crystal, space group, method, average nearest-neighbor distance at the 6-coordinate Ca site [angstrom]
CaGe2SiS5, Cm, PBE, 2.819